{"compound": "CuBGe4N4", "space_group": "P-43m", "method": "DFT-PBEsol", "remark": "doubtful: two programs disagree under PBEsol", "lowest optical phonon at the zone centre (negative if imaginary) [cm⁻¹]": -105.2}
{"compound": "Ti6Tl2O", "space_group": "Fm-3m", "method": "SevenNet-0 (machine-learned potential)", "lowest optical phonon at the zone centre (negative if imaginary) [cm⁻¹]": 75.62}
{"compound": "monoclinic RhCoNi₂Cu₂", "space_group": "Cm", "method": "MACE-MPA-0 (machine-learned potential)", "lowest optical phonon at the zone centre (negative if imaginary) [cm⁻¹]": 112.3}
{"compound": "monoclinic IrMn₃Ag₂", "space_group": "Pm", "method": "PET-OMat-S (machine-learned potential)", "remark": "doubtful", "lowest optical phonon at the zone centre (negative if imaginary) [cm⁻¹]": 65.77}
{"compound": "monoclinic Si₂H₂Cl₄", "space_group": "P2₁/c", "system": "at p = 1 GPa", "method": "SevenNet-0+D3(BJ) (machine-learned potential)", "lowest optical phonon at the zone centre (negative if imaginary) [cm⁻¹]": 43.31}
{"compound": "monoclinic K₂LaSbTe₃S", "space_group": "Pm", "method": "PET-OMat-S+D3(BJ) (machine-learned potential)", "lowest optical phonon at the zone centre (negative if imaginary) [cm⁻¹]": 38.81}
{"compound": "rhombohedral LaPdCuZn", "space_group": "R3m", "method": "PET-OMat-S (machine-learned potential)", "lowest optical phonon at the zone centre (negative if imaginary) [cm⁻¹]": 85.47}
{"compound": "orthorhombic ordered Hg₀.₅Cd₀.₅S₀.₇₅Se₀.₂₅", "space_group": "Pmm2", "method": "MACE-MPA-0 (machine-learned potential)", "lowest optical phonon at the zone centre (negative if imaginary) [cm⁻¹]": 26.01}
{"compound": "RbYBiH", "space_group": "R3m", "method": "DFT-PBEsol", "lowest optical phonon at the zone centre (negative if imaginary) [cm⁻¹]": 48.15, "mean electronic relative permittivity": 5.636, "long-wavelength refractive index (mean over directions)": 2.374}
{"compound": "tetragonal CaSnSb₂", "space_group": "I4̄2d", "method": "PET-OMAD-S (machine-learned potential)", "lowest optical phonon at the zone centre (negative if imaginary) [cm⁻¹]": 42.93}
{"compound": "monoclinic ordered HfSi₁.₂₅Ge₀.₇₅", "space_group": "Cm", "method": "DFT-PBEsol", "lowest optical phonon at the zone centre (negative if imaginary) [cm⁻¹]": 99.81}
{"compound": "trigonal ordered Ba₀.₅Sr₀.₅LiSb", "space_group": "P3̄m1", "method": "PET-MAD-S 1.6 (machine-learned potential)", "lowest optical phonon at the zone centre (negative if imaginary) [cm⁻¹]": 70.33}
{"compound": "rhombohedral GdYP₂", "space_group": "R3̄m", "method": "PET-OMat-S (machine-learned potential)", "lowest optical phonon at the zone centre (negative if imaginary) [cm⁻¹]": 112.5}
{"compound": "trigonal Cr₂SbTe₆", "space_group": "P3̄1m", "method": "SevenNet-l3i5 (machine-learned potential)", "remark": "doubtful: it relaxed to a cell whose proportions differ from the given one's by over 8%", "lowest optical phonon at the zone centre (negative if imaginary) [cm⁻¹]": 25.78}
{"compound": "tetragonal ordered SnS₀.₂₅Se₀.₅Te₀.₂₅", "space_group": "P4/mmm", "method": "MACE-MPA-0 (machine-learned potential)", "lowest optical phonon at the zone centre (negative if imaginary) [cm⁻¹]": -94.72}
{"compound": "tetragonal CaGe₄O₄", "space_group": "I4₁/amd", "method": "MACE-MPA-0 (machine-learned potential)", "lowest optical phonon at the zone centre (negative if imaginary) [cm⁻¹]": -100.1}
{"compound": "monoclinic In₂F₃", "space_group": "C2/m", "method": "DFT-PBEsol", "lowest optical phonon at the zone centre (negative if imaginary) [cm⁻¹]": 47.47}
{"compound": "hexagonal Ni₇Ag₂", "space_group": "P6̄2m", "method": "DFT-r2SCAN", "lowest optical phonon at the zone centre (negative if imaginary) [cm⁻¹]": 35.19}
{"compound": "In2Al6N5As3", "space_group": "P3m1", "method": "PET-OMAD-S (machine-learned potential)", "lowest optical phonon at the zone centre (negative if imaginary) [cm⁻¹]": 18.01}
{"compound": "rhombohedral RhCo₃Ag", "space_group": "R3m", "method": "MACE-MPA-0 (machine-learned potential)", "lowest optical phonon at the zone centre (negative if imaginary) [cm⁻¹]": 56.70}
{"compound": "Ag3SnTe4", "space_group": "Pmn21", "method": "SevenNet-l3i5 (machine-learned potential)", "lowest optical phonon at the zone centre (negative if imaginary) [cm⁻¹]": 19.99}
{"compound": "rhombohedral In₂Tl₂Al₃Bi₇", "space_group": "R3m", "method": "SevenNet-0 (machine-learned potential)", "lowest optical phonon at the zone centre (negative if imaginary) [cm⁻¹]": 10.70}
{"compound": "hexagonal AuCuIn", "space_group": "P6̄m2", "method": "PET-OMat-S (machine-learned potential)", "lowest optical phonon at the zone centre (negative if imaginary) [cm⁻¹]": -38.64}
{"compound": "tetragonal CsO2", "space_group": "I4/mmm", "method": "DFT-PBEsol", "lowest optical phonon at the zone centre (negative if imaginary) [cm⁻¹]": 129.9}